Simulation summary

We ran PBEsol, with HSE06's band energies on CuCdAlS3 (Cm, monoclinic) and found that its momentum relaxation time of electrons is 59 fs, its size of the Seebeck coefficient with 10¹⁸ electrons per cm³, by that model is 260 μV/K, its electrons' density-of-states mass on HSE06's bands is 0.22 mₑ and its weighted electron mobility, the mobility times the density-of-states mass to the power 3/2 is 46 cm²/(V s). We ran PBEsol, with HSE06's band energies on SnS2 (R-3m, rhombohedral) (remark: not converged) and found that its momentum relaxation time of electrons is 23 fs, its electron mobility from full matrix elements, along the best axis is 110 cm²/(V s), its electron mobility in the basal plane is 110 cm²/(V s), its weighted electron mobility, the mobility times the density-of-states mass to the power 3/2 is 86 cm²/(V s) and its electron mobility along c, where the crystal is tetragonal, trigonal or hexagonal is 74 cm²/(V s). When Ag2Cu2TiS4 (I-42m, tetragonal) is calculated with PBEsol, with HSE06's band energies, the momentum relaxation time of electrons is 33 fs, the size of the Seebeck coefficient with 10¹⁸ electrons per cm³, by that model is 570 μV/K, the electrons' density-of-states mass on HSE06's bands is 2.55 mₑ, the size of the Seebeck coefficient with 10¹⁸ holes per cm³, by that model is 560 μV/K, the holes' density-of-states mass on HSE06's bands is 2.37 mₑ and the electron mobility in the basal plane, where the crystal is tetragonal, trigonal or hexagonal is 48 cm²/(V s).